Simulation summary

1. MnRa2PoO6 (Fm-3m, no. 225): r2SCAN+U ρ_calc 9.17 g/cm^3, ΔE vs. competing phases 59 meV per atom
2. ZnK2Te2 (I4/mmm, no. 139): r²SCAN average volume per atom 44.3 Å³ per atom
3. HfH (hafnium monohydride) (P63/mmc, no. 194): r²SCAN ρ_calc 12.76 g/cm^3, ΔE vs. competing phases 234 meV per atom, atomisation energy per atom 4.56 eV per atom, density of states at the Fermi energy 0.84 per eV per atom
4. BN (boron nitride) (Fmm2, no. 42): vdW-DF-cx ρ_calc 2.32 g/cm^3, ΔE vs. competing phases 44 meV per atom; vs experimental value: BN (cubic (β), F-43m): density = 3480 kg/m³
5. KO2 (potassium superoxide) (Immm, no. 71): r2SCAN+rVV10 (remark: the magnetic order is undecided) magnetic moment 0.33 Bohr magnetons per atom
6. Lu3BO6 (Cmc21, no. 36): r2SCAN+rVV10 calculated band-gap energy 5.02 eV
7. Li2Be2O3 (I213): HSE06 E_form -2.36 eV per atom
8. monoclinic lanthanum niobate: the RPA on formation and cohesion (on PBEsol's orbitals) random-phase-approximation (RPA) formation energy -3.27 eV per atom
9. SbBr4Cl (P-1, no. 2), gap: HSE06, wavelength: 589, thickness: 500: r2SCAN+D4 with independent particles and HSE06's gap difference in optical absorption threshold between polarizations 0.14 eV, abs. coeff. (589 nm) 5.48 per μm, photovoltaic efficiency limit for an absorber thickness of 500 nm 22.5 %, ion-clamped dielectric constant within the independent-particle approximation (IPA) 4.73
10. IrSrF7 (C2/m, no. 12): r²SCAN magnetic moment 0.00 Bohr magnetons per atom
11. Cs3NbSe4 (I-43m): HSE06 magnetic moment 0.00 Bohr magnetons per atom
12. Pt2Ac (I41/amd, no. 141): r²SCAN ΔE vs. competing phases 17 meV per atom, density of states at the Fermi energy 0.44 per eV per atom